Calculated properties

r2SCAN gives P21/m AuAl(010) under a thin melt-quenched Al2O3 layer (layer of 50 atoms per nm², mean of 2 samples, 160 Å² surface cell, cell with β = 92°) (remark: a learned potential made the layer) a mean Al-Al bond length between added atoms and the substrate of 2.82 Å, a mean Al-O bond length between added atoms and the substrate of 1.83 Å and a mean Au-Al bond length between added atoms and the substrate of 2.60 Å.